Computed values

Compound  Space group  System  Functional  Result
rock-salt CTa(001) surface  -  17.9 Å thin film  GGA-PBEsol  electronic density of states near the Fermi level (within about 0.2 eV) 0.333 states/eV per atom
HTaV(010) surface  Fdd2  4.5 Å thin film  DFT-LDA  electronic density of states near the Fermi level (within about 0.2 eV) 0.775 states/eV per atom
CoRuSi$_{2}$  P2$_{1}$  -  r2SCAN meta-GGA  electronic density of states near the Fermi level (within about 0.2 eV) 0.071 states/eV per atom; degree of spin polarisation around E$_{F}$ 40.29 %; largest single-site spin moment (m$_{max}$) 0.996 μ_B
C11b CuHf$_{2}$  -  -  r2SCAN meta-GGA  electronic density of states near the Fermi level (within about 0.2 eV) 0.463 states/eV per atom; average electron speed at the Fermi level 3.946 10⁵ m/s